methylated a-SiO2 representing SiOCH, with surface densities of 2.8 nm⁻² for Si-CH3 and 1.4 nm⁻² for OH, reaction [C4H12NSi]* + Ru(acac)2(CO)2 → [C4H12NSi]Ru(acac)2(CO)* + CO (Ru(acac)2(CO)2 = bis(acetylacetonato)dicarbonylruthenium) at a full inhibitor layer of bis(dimethylamino)dimethylsilane (bound by SiMe2(NMe2)2 + H* → SiC4H12N* + C2H7N; 0.7 per nm²), 1.45 nm² surface unit cell by ωB97M-V//r²SCAN+rVV10 (remark: not checked against measurements; one patch of a glass that a learned potential made; the slab may have a lower form) → transition-state energy referenced to the reactants at infinite separation 1.03 eV, activation energy from the adsorbed state 1.92 eV, ΔE_rxn (separated reactants → adsorbed products) -0.25 eV, reaction energy between isolated reactants and isolated products -0.10 eV